Computed values

* hafnium titanium oxide HfTiO4 in P-421m, under biaxial strain of -1.2% in the (001) plane: DFT-PBEsol a 4.655 angstrom, cell length c 6.207 angstrom, theoretical density 7.171 g/cm³, mean NN distance 1.966 angstrom, min. O–1NN distance 1.943 angstrom, longest O bond length in the first coordination shell 2.078 angstrom; vs observed: unstrained HfTiO4 (Pbcn): density = 7.21 g/cm³
* Al2CS in P3m1, under biaxial strain of -2.4% in the (11-20) plane: DFT-PBEsol a 3.385 angstrom, cell length c 5.882 angstrom, theoretical density 2.740 g/cm³, mean NN distance 2.016 angstrom, min. Al–1NN distance 1.891 angstrom, longest Al bond length in the first coordination shell 2.007 angstrom
* cadmium zinc telluride Cd2ZnTe3 in I-4m2: DFT-PBE a 4.571 angstrom, cell length c 19.48 angstrom, theoretical density 5.491 g/cm³, mean NN distance 2.780 angstrom
* indium gallium aluminum nitride InGa3Al2N6 in Cm, ε_[010] = -1%, uniaxial: DFT-r2SCAN a 11.87 angstrom, b-axis lattice constant 3.176 angstrom, cell length c 7.663 angstrom, theoretical density 5.496 g/cm³, mean NN distance 1.929 angstrom, min. In–1NN distance 2.082 angstrom
* indium aluminum antimonide InAlSb2 in P-4m2, under biaxial strain of +1.5% in the (001) plane: DFT-PBEsol a 4.549 angstrom, cell length c 6.219 angstrom, theoretical density 4.973 g/cm³, mean NN distance 2.727 angstrom, min. Al–1NN distance 2.697 angstrom, longest Al bond length in the first coordination shell 2.697 angstrom
* scandium indium nitride Sc5InN6 in P2/m: DFT-PBEsol a 5.517 angstrom, b-axis lattice constant 3.190 angstrom, cell length c 7.791 angstrom, theoretical density 5.130 g/cm³, mean NN distance 2.227 angstrom, conventional-cell β 90.30 °
* GaAlNP in Pmm2, -0.5% biaxial strain in the (001) plane: DFT-PBE a 3.492 angstrom, b-axis lattice constant 3.555 angstrom, cell length c 4.974 angstrom, theoretical density 3.810 g/cm³, mean NN distance 2.080 angstrom, min. P–1NN distance 2.288 angstrom
* ytterbium silicide YbSi in Cmcm, under biaxial strain of +2% in the (100) plane: DFT-PBE a 4.447 angstrom, b-axis lattice constant 10.88 angstrom, cell length c 3.954 angstrom, theoretical density 6.985 g/cm³, mean NN distance 2.772 angstrom, min. Yb–1NN distance 3.074 angstrom; vs observed: YbSi (Cmcm): a = 4.19, c = 3.77 Å (on the paper's own axes); unstrained YbSi (Cmcm): density = 8.169 g/cm³ (X-ray)
* RuPdZnPb in P4mm, +1.6% biaxial strain in the (001) plane: DFT-PBEsol a 3.277 angstrom, cell length c 6.068 angstrom, theoretical density 12.23 g/cm³, mean NN distance 2.725 angstrom, min. Pd–1NN distance 2.705 angstrom, longest Pd bond length in the first coordination shell 3.278 angstrom
* CdZnSSe in P3m1: DFT-PBEsol a 4.016 angstrom, cell length c 20.19 angstrom, theoretical density 5.101 g/cm³, mean NN distance 2.449 angstrom, min. Zn–1NN distance 2.326 angstrom, longest Zn bond length in the first coordination shell 2.436 angstrom
* Cd2Sn4S3Se3 in P2/m, under biaxial strain of +3% in the (100) plane: DFT-PBEsol a 6.866 angstrom, b-axis lattice constant 4.213 angstrom, cell length c 10.16 angstrom, theoretical density 5.834 g/cm³, mean NN distance 2.826 angstrom, min. Se–1NN distance 2.689 angstrom
* calcium iron vanadium oxide CaFe3V4O12 in C2/m: PBE+U a 10.57 angstrom, b-axis lattice constant 7.479 angstrom, cell length c 7.492 angstrom, conventional-cell β 134.6 °